Within r2SCAN+SOC, TiRh2NiB [P4/mmm] is found to have a mean density of states in a window of roughly ±0.2 eV centred on E_F of 0.841 states/eV per atom, a highest spin moment of any atom of 0.653 μ_B and a maximum magnitude of the site-projected orbital moment of 0.015 μ_B.
Within optB88-vdW, YFeSi [#129] is found to have a mean density of states in a window of roughly ±0.2 eV centred on E_F of 0.916 states/eV per atom.
Within DFT (LDA), W8NbMo [#2] ((001)-plane biaxial strain: -3%) is found to have a mean density of states in a window of roughly ±0.2 eV centred on E_F of 0.459 states/eV per atom.
β-ZrSi (-1.2% strain applied along the [010] axis) was studied in HLE17, where its mean density of states in a window of roughly ±0.2 eV centred on E_F equals 0.309 states/eV per atom.
Within r2SCAN+SOC, Ba3La [Cmmm] (on the lattice of Ba3Sr) is found to have a mean density of states in a window of roughly ±0.2 eV centred on E_F of 1.562 states/eV per atom and an avg. Fermi velocity v_F of 2.147 10⁵ m/s.
PtSn [#194] (at the lattice parameters of TiSn) was studied in DFT-r2SCAN, where its mean density of states in a window of roughly ±0.2 eV centred on E_F equals 0.377 states/eV per atom and its avg. Fermi velocity v_F equals 9.589 10⁵ m/s.
Within DFT-PBEsol, Ti2HfZn [#139] (at the lattice parameters of Ti2NbZn) is found to have a mean density of states in a window of roughly ±0.2 eV centred on E_F of 0.757 states/eV per atom, an avg. Fermi velocity v_F of 2.405 10⁵ m/s, a Drude plasma energy ħω_p averaged over directions of 2.787 eV, a Drude plasma frequency for light polarized in the basal plane of 2.803 eV, a Drude plasma energy ħω_p along the c axis of 2.755 eV and a ρ_0λ averaged over transport directions of 21.62 10⁻¹⁶ Ω m².
TaNb2RuN4 [#156] was studied in SCAN, where its mean density of states in a window of roughly ±0.2 eV centred on E_F equals 0.468 states/eV per atom.
AlPtCu4 [#216] was studied in DFT-PBEsol, where its mean density of states in a window of roughly ±0.2 eV centred on E_F equals 0.383 states/eV per atom, its Voigt–Reuss–Hill shear modulus equals 46.17 GPa, its Young's modulus E in the Hill approximation equals 127.5 GPa, its second-order elastic constant C11 equals 227.3 GPa, its second-order elastic constant C12 equals 152.3 GPa and its second-order elastic constant C44 equals 53.06 GPa.
Y2B [#166] (at the lattice parameters of Y2C) was studied in DFT (LDA), where its mean density of states in a window of roughly ±0.2 eV centred on E_F equals 1.622 states/eV per atom and its avg. Fermi velocity v_F equals 2.027 10⁵ m/s.
TiRhGe [P63/mmc] was studied in r2SCAN+D3(BJ), where its mean density of states in a window of roughly ±0.2 eV centred on E_F equals 0.576 states/eV per atom.
Within SCAN, MgZrFe4 [#216] is found to have a mean density of states in a window of roughly ±0.2 eV centred on E_F of 0.997 states/eV per atom, a spin polarization near E_F of -62.37 % and a highest spin moment of any atom of 2.388 μ_B.
L12 AuCu3 was studied in DFT-PBEsol, where its mean density of states in a window of roughly ±0.2 eV centred on E_F equals 0.262 states/eV per atom and its avg. Fermi velocity v_F equals 8.518 10⁵ m/s.
Within HSE06+D3(BJ), TiPt2S2Se4 [P3m1] (at 4 GPa) is found to have a mean density of states in a window of roughly ±0.2 eV centred on E_F of 0.151 states/eV per atom.
Within DFT-PBEsol, Ti2Rh [I4/mmm] (-0.5% biaxial strain in the (100) plane) is found to have a mean density of states in a window of roughly ±0.2 eV centred on E_F of 0.479 states/eV per atom, an avg. Fermi velocity v_F of 4.068 10⁵ m/s, a strain energy E_s of 0.706 meV/atom and an average in-plane stress (tensile positive) of -1.492 GPa.
Within rSCAN, TiRu4Zn2Ge [#123] is found to have a mean density of states in a window of roughly ±0.2 eV centred on E_F of 0.876 states/eV per atom.